Simulation summary

DFT (LDA) predicts that LiVOsSn (space group #216) (remark: doubtful: the gap is so narrow that the bands may be crossed or inverted) has a theoretical bandgap of 0.09 eV. HISS predicts that WCo5 (space group #189) (remark: doubtful: the cell isn't fully relaxed) has a theoretical bandgap of 0.00 eV. DFT-HSE06 gives Rb2AuH5 (space group #107) (biaxially strained by +1.2% in the (001) plane) a theoretical bandgap of 2.60 eV. DFT-HSE06 gives NiY2GeO6 (space group R-3) a theoretical bandgap of 4.94 eV.